Computed values

LAK run on Cu3AgIn4S8 (No. 5) (remark: doubtful: it includes the strain energy of another functional's geometry) finished: energy of mixing from AgInS2 and CuInS2 in the Ama2 structure = 3.407 meV/atom